Calculated properties

When a surface Ta atom (bonded to 5 N, and to N of the adsorbate; 0.5 Å below the adsorbate-free surface's top heavy atom) beside reacted SiMe3(NHSiMe3) (split into C3H10NSi (on Ta) and C3H9Si (on Ta)) on clean, distorted cubic TaN(100) surface (coverage = 0.65/nm2) is calculated with r2SCAN+rVV10 (remark: the thin slab distorts; the surface is metastable, as it has a lower form; other products may be lower), the smallest bonded Ta–N distance is 2.18 Å, the Ta-N bond length (max) is 2.34 Å and the interatomic distance of the Ta-N bond (substrate to adsorbate) is 2.02 Å.